DFT results

YLaTe₃ in Pnma, no. 62
functional: r2SCAN+rVV10
hole mass along the a-axis: 0.50 m₀
effective mass of holes in the b direction: 0.69 m₀
hole effective mass along the c axis: 1.0 m₀